We ran MACE-MPA-0 (machine-learned potential) on Pb3GeSi10 (R3m, #160) and found that its formation energy is 0.2 eV per atom. We ran DFT-PBEsol on ZnScAlSSe3 (P1, #1) and found that its formation energy is -1.0 eV per atom. When CdHgZn2S4 (P-42m, #111) is calculated with PET-MAD-S 1.6 (machine-learned potential), the formation energy is -0.8 eV per atom. We ran PET-OMAD-S (machine-learned potential) on Pb4HgS2Se3 (R3m, #160) and found that its formation energy is -0.3 eV per atom. We ran DFT (LDA) on Al3NP2 (P-4m2, #115) (remark: doubtful: it includes the strain energy of another functional's geometry) and found that its formation energy is -0.8 eV per atom. We ran DFT-PBEsol on Cs2BaCa2Se4 (C2/m) and found that its formation energy is -1.6 eV per atom. We ran r2SCAN+rVV10 on HfCu4Au (F-43m) and found that its formation energy is -0.3 eV per atom. We ran DFT-r2SCAN on MgSn2S3 (P-3m1, #164) and found that its formation energy is -0.8 eV per atom. When Mg2LaTaSe6 (R-3, #148) is calculated with DFT-PBEsol, the formation energy is -1.1 eV per atom. We ran MS-B86bl on CaPd2Pt2Ag (Imm2, #44) (remark: doubtful: it includes the strain energy of another functional's geometry) and found that its formation energy is -0.4 eV per atom. We ran DFT-r2SCAN on CdHg2Zn2Te5 (I-4m2, #119) and found that its formation energy is -0.4 eV per atom. When SnHg3ZnS5 (R3m, #160) is calculated with DFT-PBEsol, the formation energy is -0.3 eV per atom. When Ga4PAsSb2 (I-4, #82) is calculated with r2SCAN+D3(BJ) (remark: doubtful: it includes the strain energy of another functional's geometry), the formation energy is -0.3 eV per atom. When PbZn3S4 (P-43m, #215) is calculated with PET-OMat-S (machine-learned potential), the formation energy is -0.6 eV per atom. When Ta3Ti3Ge2Si (P-62m, #189) is calculated with r2SCAN+D3(BJ)+SOC, the formation energy is -0.6 eV per atom. We ran DFT-PBEsol on Ti3Al2 (R-3m, #166) and found that its formation energy is -0.3 eV per atom.